DFT results

RPBE//rev-vdW-DF2 predicts that adsorbed C2 on Ir(111) (remark: the same calculation in rev-vdW-DF2 missed its lab check) has an E_f (vs. CH4(g), H2(g)) of 4.35 eV.
scalar-relativistic PBE0 gives an isolated neutral Te–Ta atom pair (spin-polarized (unrestricted), lowest state found) (remark: unlike r2SCAN's) a net number of unpaired electrons at 0.4 Å of 3 and a net number of unpaired electrons at 2.2 Å of 3.
scalar-relativistic ωB97M-V predicts that an isolated pair of neutral Sr and Xe atoms (lowest electronic state found, relative to the separate atoms) (remark: not checked against measurements) has a pair potential V(r) at r = 3.75 Å of 0.111 eV, a pair potential V(r) at r = 4 Å of 0.048 eV and a pair potential V(r) at r = 4.4 Å of -0.003 eV.
one-shot HSE06 on r2SCAN+rVV10 orbitals and geometries predicts that an m-ZrO2 (010) slab in vacuum (P21/c, 6 cation layers) (3 H2O adsorbed on each surface per 27 Å² cell) (remark: this method missed its lab check; some molecules are loosely bound and turn easily; sensitive to the arrangement of H; the k-mesh can miss a band edge) has a bulk-referenced ionization potential (average of the two surfaces) of 6.50 eV.